[PET-OMAD-S (machine-learned potential)] ordered Ta0.5Nb0.5N in P-6: bulk modulus B = 280 GPa
[PBE+D3(BJ)] Zn2NCl in P3m1: min. optical phonon freq. at Γ (imag. as negative) = 69.27 1/cm